Simulation summary

crystal; symmetry; method; remark; result
orthorhombic Cs2NaAlP2; No. 72; r²SCAN; without LO-TO splitting; top zone-centre optical mode 371 cm-1
tetragonal Cu2Si3P5; No. 119; r²SCAN; -; enthalpy of formation -0.18 eV/atom
orthorhombic Ti2NbO2N3; No. 36; r²SCAN; -; static dielectric constant ε_0 54.8
monoclinic Na2TeO3; No. 8; G₀W₀@r2SCAN; -; "smallest direct energy gap from single-shot GW with r²SCAN orbitals and eigenvalues 5.47 eV; difference between the direct and fundamental band gaps (G0W0 from r2SCAN) 0.42 eV"
monoclinic NiBi2; No. 12; r²SCAN; -; "spin polarization of the current (negative for minority spin) 0.0 %; smallest unscreened plasma frequency for any polarisation direction 3.27 eV; largest principal plasma frequency 4.74 eV; electron mean free path–resistivity product λρ_0 18.2 10⁻¹⁶ Ω m²; resistivity–mean free path product along the most favorable axis 12.9 10⁻¹⁶ Ω m²; ρλ figure of merit along the least favorable axis 27.7 10⁻¹⁶ Ω m²"
rhombohedral CsICl2; No. 166; rev-vdW-DF2; -; magnetic moment 0.00 μ_B/atom
cubic Y3InC; No. 221; r2SCAN+rVV10; -; "width of the photon-energy range with indefinite permittivity 0.00 eV; chroma in the L*a*b* color space 8; lightness L* 72; CIELAB red–green component 4; color coordinate b* -7; flat-surface absorptance averaged over the solar spectrum 55 %"
Mo3SiP2; P-6m2; r²SCAN; -; atomic volume 14.6 A^3/atom